Calculations on hexagonal At1 Li1 O3 in P6_3, #173 with r²SCAN yield an energy above hull of 26 meV/atom, a density of 6.99 g/cm³ and a formation energy with spin-orbit coupling of -0.881 eV/atom.
With r2SCAN+U, we obtain for Cs2LiCeI6 in Fm-3m a highest NQR line (I) of 61.9 MHz.